We ran HSE06 on interstitial Cr in 4H-SiC (P63mc) (in the lowest form on its migration path) (remark: not checked against measurements) and found that its relaxation volume for q = +1, E_F at the VBM is 7.8 Å³ and its defect relaxation volume in charge state +1 at E_F = E_CBM is 8.1 Å³.
We ran harmonic transition-state theory on r2SCAN+rVV10//rev-vdW-DF2 on the reaction SiHCl3* → SiCl3* + H* on Si-terminated TaSi2(10-12) precovered with 7.9 CH3O per nm² (1.53 nm² cell) (remark: the same calculation in rev-vdW-DF2 missed its lab check on clean surfaces' barriers; the layer has a lower arrangement that the search missed; the surface itself rearranges; counts from the reactant's rearranged layer; the search may have missed a lower arrangement of the layer; may include a further rebuilding of the surface; the barrier may be too low, as DFT didn't follow the whole path; may be too fast, as any rise to the separated fragments isn't counted) and found that its log10 of the reactive sticking probability at 300 °C, assuming no blocking by the layer is -4.0.
We ran dielectric-dependent range-separated hybrid r2SCAN on Nb on Mo's site beside Cl on S's site in free-standing monolayer 2H-MoS2 (remark: such values missed their lab check) and found that its acceptor ionization energy (−1/0) is 2.59 eV, its (−1/0) level's depth below the conduction band minimum is 0.17 eV and its position of the 0/-1 defect transition level relative to E_vac is -4.07 eV.
When an H-occupied O vacancy in amorphous In-Si oxide with In:Si = 14:1 (mean over sites, E_F = E_CBM, vs. ½O₂ and ½H₂) is calculated with HISS (remark: a learned potential made the glass; not checked against measurements; some of its traps are shallow in r2SCAN, and may ionise in a larger cell; at some sites another trap is over 1 eV lower), the ΔE_f (charge -1) is 4.89 eV.